Within r2SCAN meta-GGA, Be on Al's site in α-Al2O3 [R-3c] (in its lowest form at each charge) (remark: the supercell may bias an open shell's anisotropy; not checked against measurements) is found to have a lowest eigenvalue of the elastic dipole tensor in charge state 0 (positive for lattice expansion) of -3.5 eV, a P_2 (q = 0), elastic dipole tensor eigenvalue with P_1 ≤ P_2 ≤ P_3 (positive for expansion) of -1.3 eV and an elastic dipole tensor, max. principal value (q = 0, > 0 for expansion) of 4.9 eV.
Within ωB97M-V//r²SCAN+rVV10 with a CCSD(T) cluster correction, the etch step (*Si)3SiCl + H2O(g) + H2O(g) → (*Si)3Si(OH) + HCl(g) + H2O(g) (H2O replacing Cl, with a second H2O as the proton's relay) on Si(111), with one Cl on each top Si atom (1.15 nm² cell) (remark: r2SCAN+rVV10 missed its lab check on barriers) is found to have an activation energy E_a, referenced to the adsorbed state of 0.99 eV, a TS energy relative to separated reactants of 0.54 eV, a transition-state energy relative to the adsorbed products of 0.99 eV and an E_a,overall (largest rise from any state to a later one, incl. desorption) of 1.08 eV.